Computed values

According to hybrid DFT (HSE06), phoenicochroite (CrPb$_2$O$_5$) (carriers: holes) (remark: or more) has a largest eigenvalue of the HSE06 hole effective mass tensor of 50 m₀. According to hybrid DFT (HSE06), orthorhombic In$_3$AsSe$_2$S (Pmn2$_1$, orthorhombic) (remark: or more) has a largest eigenvalue of the HSE06 hole effective mass tensor of 50 m₀.